{"formula": "SnBi2Se2Te2", "sg": "R3m", "xc": "vdW-DF2", "volume [Å³/atom]": 36}
{"formula": "NiAu7", "sg": "No. 225", "xc": "r2SCAN meta-GGA", "electron-phonon coupling constant λ": 0.163, "electrons' mean free path at 300 K [nm]": 25.41}
{"formula": "Cu2TeBr6", "sg": "No. 148", "xc": "DFT-LDA", "hole mass (harmonic mean over directions) [m_e]": 2.012}
{"formula": "BaCaN4", "sg": "No. 5", "case": "ε_biax = -3% in the (001) plane, all other strains zero", "xc": "HSE06 hybrid DFT", "density of states within about 0.2 eV of the Fermi level [states/eV per atom]": 0.323}
{"formula": "ZrTi2B2", "sg": "I4/mmm", "xc": "r2SCAN meta-GGA", "formation energy [eV/atom]": -0.5}
{"formula": "Y2SSe2", "sg": "No. 71", "case": "-1.5% (100) biaxial strain", "xc": "DFT (PBEsol)", "energy relative to the unstrained cell [meV/atom]": 5.204, "mean in-plane stress, positive in tension [GPa]": -2.047}
{"formula": "BaCuGe3", "sg": "No. 107", "xc": "DFT (PBEsol)", "volume [Å³/atom]": 20}
{"formula": "Pt4Si3Ge5", "sg": "No. 215", "xc": "r2SCAN meta-GGA", "remark": "doubtful", "energy of mixing from PtSi2 and PtGe2 in the Fm-3m structure [meV/atom]": 28.41}
{"formula": "CsNaCd2As2", "sg": "No. 164", "xc": "DFT (PBEsol)", "bulk modulus [GPa]": 31}
{"formula": "InAl2Sb3", "sg": "No. 44", "xc": "DFT (PBEsol)", "bulk modulus [GPa]": 50}
{"formula": "La3Se2SF3", "sg": "No. 155", "xc": "optB86b-vdW", "calculated band gap [eV]": 1.4}
{"formula": "TiP-type ZrAs", "sg": "P63/mmc", "case": "started as P63/mmc", "xc": "RPA@r2SCAN", "remark": "doubtful: it includes the strain energy of another functional's geometry", "formation energy [eV/atom]": -1.2}